Ba3Si2As4 (space group C2/c, No. 15), H in an interstitial position (H_i), defect formation energy minimized over growth conditions by r2SCAN+rVV10 with HSE06 band edges => defect formation energy ΔHD,q (q = +1, EF = EV) 0.43 eV, defect formation energy ΔHD,q (q = -1, EF = EV) 2.02 eV
zinc blende gallium(III) antimonide (space group F-43m, No. 216), Ga on the Sb site (Ga_Sb) by HSE06 (remark: Ga_Sb(-1) may not be converged) => net magnetic moment of the defect with charge -1 1 μ_B
Na2K4Si6O15 (space group C2/c, No. 15), Mg replacing Na (Mg_Na) by r2SCAN with HSE06 band edges (remark: further charges may be stable) => (+/0) charge transition level above the VBM 5.78 eV, (+/0) charge transition level below the CBM 0.21 eV
CrTaF6 (space group I4/mmm) by r²SCAN => total magnetic moment per atom 0.00 μB per atom